DFT results

Ti3C2Ge MAX phase (+1.6% biaxial strain in the (0001) plane) was studied in HISS+SOC, where its theoretical bandgap equals 0.00 eV. In experiments on unstrained Ti3C2Ge (MAX phase, P63/mmc), the band gap is 0 eV (a metal, no gap).
Within r2SCAN, CaSn2 (#164) (+4.5% uniaxial strain along [11-20]) is found to have a unit cell dimension a of 4.461 Å, a lattice constant c of 5.181 Å, a crystal density of 5.003 g/cc, a ⟨dNN⟩ of 3.003 Å, a minimum distance from Ca to its nearest neighbors of 3.255 Å and a distance from calcium to the furthest atom in its first coordination sphere of 3.277 Å.
Within optB88-vdW, Pd7Hg (#225) is found to have a density of states N(E) averaged over approximately EF ± 0.2 eV of 1.579 states/eV per atom.
Within GFN1-xTB (tight binding), Si2CGe (#156) (+2.4% biaxial strain in the (0001) plane, other dimensions held) is found to have a density of states N(E) averaged over approximately EF ± 0.2 eV of 0.060 states/eV per atom, a ΔE vs. the undeformed cell of 13.87 meV atom⁻¹ and a mean in-plane stress σ∥ (positive = tensile) of 5.299 GPa.